First-principles data

At the r2SCAN + transition-state theory level, hydrogen interstitial in low-density a-InGaZnO4 with a density of 4.75 g cm⁻³ (168-atom cell, configuration 4) (remark: a learned potential made the glass; the activation energy is too high, to judge by measurements) shows a base-10 logarithm of the defect diffusivity in cm²/s at 100 °C, Fermi energy at the conduction band edge, with trapping at charge -1 of -15.8, a base-10 logarithm of the defect diffusivity in cm²/s at 200 °C, Fermi energy at the conduction band edge, with trapping at charge -1 of -12.8, a base-10 logarithm of the defect diffusivity in cm²/s at 300 °C, Fermi energy at the conduction band edge, with trapping at charge -1 of -10.9 and a base-10 logarithm of the defect diffusivity in cm²/s at 400 °C, Fermi energy at the conduction band edge, with trapping at charge -1 of -9.5.